- trigonal Hf3O8Sn (P3m1), +1% (0001) biaxial strain: CHGNet 0.3.0+D3(BJ) (machine-learned potential) strain energy 1.142 meV/atom, avg. in-plane stress (+ = tension) 0.583 GPa
- rhombohedral AgAl (R-3m), [1-100] axis strained uniaxially by -3%: EAM (force field) strain energy 5.210 meV/atom, stress along the uniaxial loading direction (positive for tension) -3.387 GPa
- tetragonal CdMoO6Te (P-421m), +1% (001) biaxial strain: PBE+D3(BJ) strain energy 1.467 meV/atom, avg. in-plane stress (+ = tension) 1.636 GPa
- tetragonal ordered Hf0.75Ti0.25N (I4/mmm), +2.4% (001) biaxial strain: DFT (PBE) (remark: doubtful) strain energy 23.30 meV/atom